Q: What does HSE06-D3(BJ)//r2SCAN+rVV10 give for MoO2Cl2 adsorbed on a full inhibitor layer of (dimethylamino)dimethyl(3,3,3-trifluoropropyl)silane (bound by SiMe2(C2H4CF3)(NMe2) + H* → SiC5H10F3* + C2H7N; 2.1 per nm²) on non-crystalline SiO2 with 4.1 surface OH groups per square nanometer (1.45 nm² cell) (remark: not checked against measurements; one patch of a glass that a learned potential made; the slab has a lower form)?
A: The molecular E_ads, negative for exothermic adsorption is -0.55 eV.